Calculated properties

We ran HSE06 ΔSCF on r²SCAN geometries on an O–Cl defect pair (O_{S}–Cl_{S}) in 2H-molybdenum disulfide (2H polytype, at the measured lattice, charge +1, atom: Mo with 1 O at 2.05 Å, 4 S at 2.39 Å and 1 Cl at 2.48 Å, 2.1 Å from the defect) (remark: such values missed their lab check, which had only other elements) and found that its core-level Mo 3d binding-energy shift (relative to the perfect crystal) is 0.88 eV.